First-principles data

crystal, method, remark, result
SrWO4(001) with an AlP(100) overlayer, r2SCAN+rVV10 with HSE06 band edges, -, valence-band offset (AlP minus SrWO4) 3.77 eV; conduction-band offset (AlP minus SrWO4) 0.09 eV
InSbS3(001) with a MoO3(100) overlayer, r2SCAN+rVV10 with HSE06 band edges, -, valence-band offset (MoO3 minus InSbS3) -2.31 eV; conduction-band offset (MoO3 minus InSbS3) -1.26 eV
Fm-3m K2Se(111) on R-3m GaGeTe(0001), r2SCAN+rVV10 with HSE06 band edges, -, valence-band offset (K2Se minus GaGeTe) 0.19 eV; conduction-band offset (K2Se minus GaGeTe) 2.34 eV
"InGaSb2(001) [zincblende (100)] with a HgCdTe2(001) [zincblende (100)] overlayer, coincidence cell 2", HSE06 hybrid DFT, not checked against measurements, valence-band offset (HgCdTe2 minus InGaSb2) -0.40 eV; conduction-band offset (HgCdTe2 minus InGaSb2) -0.06 eV
K3AuO(110) with a LiO(11-20) overlayer, r2SCAN+rVV10 with HSE06 band edges, -, valence-band offset (LiO minus K3AuO) -1.10 eV; conduction-band offset (LiO minus K3AuO) 1.86 eV
ZnSe(110) with a Sb2AsS2(20-1) overlayer, r2SCAN+rVV10 with HSE06 band edges, -, valence-band offset (Sb2AsS2 minus ZnSe) 1.82 eV; conduction-band offset (Sb2AsS2 minus ZnSe) 0.08 eV
CsHgF3(110) with a SrTiO3(110) overlayer, r2SCAN+rVV10 with HSE06 band edges, -, valence-band offset (SrTiO3 minus CsHgF3) 0.61 eV; conduction-band offset (SrTiO3 minus CsHgF3) 1.61 eV
"AgGaS2(110) with an AgAlS2(110) overlayer, coincidence cell 3", r2SCAN+rVV10 with dielectric-dependent hybrid r2SCAN band edges, this method missed its lab check, valence-band offset (AgAlS2 minus AgGaS2) -0.44 eV; conduction-band offset (AgAlS2 minus AgGaS2) 0.71 eV